DFT results

crystal; space group; theory; E_form [eV atom⁻¹]
Ti2NiZn5; I4/mmm; PBEsol; -0.21